LDA (VWN) run on ZrCu3S4 (P-43m, No. 215), -1.5% biaxial strain in the (001) plane finished: density of states within about 0.2 eV of the Fermi level = 0.987 states/eV per atom
DFT (PBEsol) run on Sc8Ge4N (R-3m, No. 166), at 5 GPa finished: lattice constant a = 6.436 Å, lattice constant c = 19.77 Å, density = 4.665 g/cm³, mean distance to the nearest neighbour = 2.440 Å
HISS run on MgMn2Sn2O5 (Cm, No. 8) (remark: not the ground state) finished: calculated band gap = 2.1 eV
DFT (r2SCAN) run on Ge2Bi2Se5, free-standing 2D crystal, +0.5% biaxial strain in its plane finished: mean electron mass = 0.13 electron masses
DFT (PBEsol) run on wolframite-type GaTaO4, -2% biaxial strain in the (010) plane finished: energy relative to the unstrained cell = 9.627 meV/atom, mean in-plane stress, positive in tension = -7.294 GPa
DFT (r2SCAN) run on Ag2CrSe2F (Pmmn, No. 59), spins ferromagnetic finished: lattice constant a = 3.691 Å, lattice constant b = 4.970 Å, lattice constant c = 12.00 Å, density = 6.709 g/cm³, mean distance to the nearest neighbour = 2.500 Å
MACE-MPA-0 (machine-learned potential) run on SnGe9 (I-4m2, No. 119) finished: bulk modulus = 67 GPa
rev-vdW-DF2 run on monoclinic NbTe2 (C2/m) finished: energy of formation = -0.4 eV per atom
DFT (PBEsol) run on CsCl-type IrAl, +3% uniaxial strain along [110] finished: volume = 14 Å³ per atom
DFT (PBEsol) run on BaCaTi2O6 (Pmm2), +1.2% biaxial strain in the (100) plane finished: calculated smallest direct gap = 2.496 eV
hybrid DFT (HSE06) run on In3Te2 (R-3m, No. 166), at 3 GPa finished: density of states within about 0.2 eV of the Fermi level = 0.287 states/eV per atom
DFT (PBEsol) run on MgGa2SiN4 (Pmm2, No. 25) finished: volume = 11 Å³ per atom
DFT (r2SCAN) run on La4Cu4As3P (Imm2, No. 44), at 1.5 GPa finished: density of states within about 0.4 eV of the Fermi level = 0.583 states/eV per atom
SCAN+rVV10 run on PbAs4Se7 (P-3m1, No. 164) finished: calculated smallest direct gap = 0.506 eV
hybrid DFT (HSE06) run on MoPd (Pm-3m, No. 221) (remark: doubtful: it includes the strain energy of another functional's geometry) finished: energy relative to the Pmma structure = 577.4 meV/atom
DFT (LDA) run on MgZnSe2 (R3m, No. 160), +1.6% biaxial strain in the (10-10) plane finished: mean electron mass = 0.12 electron masses
DFT (r2SCAN) run on thortveitite-type In2Ge2O7 finished: energy of formation = -1.9 eV per atom
MACE-MPA-0+D3(BJ) (machine-learned potential) run on AlInSi2Te6 (P312) finished: elastic constant C44 = 9.01 GPa, Poisson's ratio (Hill average) = 0.295
DFT (PBEsol) run on Fe5Sn (P-3m1), -4.5% biaxial strain in the (0001) plane, other dimensions held finished: net moment = 1.7 μB per atom
hybrid DFT (HSE06) run on UGeSe (I4/mmm, No. 139), +1% uniaxial strain along [001] finished: density of states within about 0.2 eV of the Fermi level = 0.180 states/eV per atom, spin polarisation near the Fermi level = 7.94 %, largest spin moment on one atom = 1.947 μB [measured: unstrained UGeSe (UGeTe type, I4/mmm): ordered moment 0.3 μB (for U)]
DFT (PBEsol) run on IrCo2Ni8 (C2/m, No. 12), -3% uniaxial strain along [010], other dimensions held finished: net moment = 0.8 μB per atom
DFT (r2SCAN) run on Cd8SSe2Te5 (Pmm2, No. 25) finished: calculated band gap = 0.8 eV
AM05 run on TiIr (Pm-3m, No. 221) finished: reflectance at 589 nm = 45.70 %, refractive index at 589 nm = 3.865, extinction coefficient at 589 nm = 2.192, refractive index at 193 nm = 1.123, extinction coefficient at 193 nm = 2.586
vdW-DF2 run on Ag2VGaO4 (C2/m, No. 12) finished: density of states within about 0.4 eV of the Fermi level = 0.360 states/eV per atom, largest spin moment on one atom = 1.532 μB